DFT results

compound & case & theory & remark & ¹⁷O quadrupolar coupling constant C_Q [MHz] \\
\hline
amorphous InGaZnO4 & O atom (bonded to 2 In and 1 Ga; 2.86 Å from the defect) at an O vacancy holding one H (charge +1; as H on metal; the missing O was bonded to 2 Ga and 1 Zn; nearest metals Ga at 1.8 Å, Zn at 2.0 Å, Ga at 2.8 Å, In at 2.9 Å and In at 3.4 Å) & HSE06 on r²SCAN geometries & such values missed their lab check; a learned potential made the glass; includes a lasting rearrangement of the glass & 5.46 \\